| Crystal | Symmetry | Functional | Bulk modulus B [GPa] |
|---|---|---|---|
| Fe2B7 | Pbam | r2SCAN meta-GGA | 267 |